{"compound": "Ta2NiRhBe2", "space_group": "Cmcm, No. 63", "method": "r2SCAN meta-GGA", "ρ [g/cm³]": 11.88, "formation energy with respect to competing phases [meV atom⁻¹]": 105, "crystal binding energy relative to isolated atoms [eV atom⁻¹]": 5.96, "density of states at the Fermi energy [per eV per atom]": 0.75}